Simulation summary

| Crystal | Symmetry | Theory | Result |
|---|---|---|---|
| Rb<sub>5</sub>InS<sub>4</sub> | P2<sub>1</sub>/m, No. 11 | r2SCAN+rVV10 | electrons per atom (filled shells, Rb 4p) 6.0; band centre from the valence band top (filled shells, Rb 4p) -10.44 eV; electrons per atom (filled shells, In 5s) 1.0; band centre from the valence band top (filled shells, In 5s) -5.12 eV; electrons per atom (filled shells, In 5p) 1.6; electrons per atom (filled shells, S 3p) 5.2 |
| Sc3Ni8Zn | R3m | DFT (r2SCAN) | unscreened plasma energy of free electrons 3.17 eV; lowest plasmon 11.78 eV; plasmonic quality −ε1/ε2 at 633 nm 0.57; sunlight absorbed by an opaque piece 36 %; daylight through a 10 nm film 25 %; width of hyperbolic range 0.00 eV |
| Ba<sub>2</sub>Ni<sub>2</sub>Al | C2/c, No. 15 | DFT (r2SCAN) | electrons per atom (filled shells, Ba 5p) 6.0; band centre from the Fermi level (filled shells, Ba 5p) -13.90 eV; electrons per atom (filled shells, Ni 3d) 9.1; band centre from the Fermi level (filled shells, Ni 3d) -1.46 eV; electrons per atom (filled shells, Al 3p) 2.8; band centre from the Fermi level (filled shells, Al 3p) -2.16 eV |
| CdZnO<sub>2</sub> | Pmn2<sub>1</sub>, No. 31 | DFT (r2SCAN) | hole mass (along b) 1.3 m_e; hole mass (along c) 1.7 m_e; hole mass (along a) 2.2 m_e |